We ran HSE06 on a zirconium substitutional in cubic diamond (carbon) and found that its maximum stable charge state, q_max is 1 e and its q_min (lowest stable charge state) is -1 e.

When a Ga atom (bonded to 4 O; 2.97 Å from the defect) at interstitial H (charge -1; as H on metal; nearest metals Zn at 1.6 Å, Zn at 1.7 Å, Zn at 2.9 Å, In at 2.9 Å and Ga at 3.0 Å) in amorphous oxide with a metal composition of In:Ga:Zn = 5:1:3 is calculated with HSE06 on r²SCAN geometries (remark: such values missed their lab check; a learned potential made the glass; usually not the lowest form at this charge), the ⁷¹Ga NMR quadrupolar coupling parameter C_Q is 16.1 MHz.